DFT results

When an O atom (neighbours Ga at 1.98 Å (which has 5 O), Zn at 2.01 Å (4 O), In at 2.11 Å (5 O), In at 2.53 Å (6 O); 2.36 Å from the defect) at interstitial H (charge 0; as H on metal; nearest metals Zn at 1.7 Å, Ga at 2.4 Å, In at 2.7 Å, Zn at 2.8 Å and Ga at 2.9 Å) in amorphous-phase InGaZnO4 is calculated with r2SCAN (remark: a learned potential made the glass; the structure isn't a minimum in HSE06; this form is never the stable one in HSE06), the isotropic ¹⁷O hyperfine coupling is -67.0 MHz, the principal ¹⁷O hyperfine value (smallest in size) is -39.0 MHz, the principal ¹⁷O hyperfine value (middle in size) is -40.0 MHz and the principal ¹⁷O hyperfine value (largest in size) is -122 MHz.